| crystal | symmetry | functional | remark | alloy formation enthalpy from the Imm2 parent compounds SbSe and SbS [meV atom⁻¹] |
|---|---|---|---|---|
| Sb3Se2S | P1 | r2SCAN+D3(BJ) | doubtful: it includes the strain energy of another functional's geometry | 2.580 |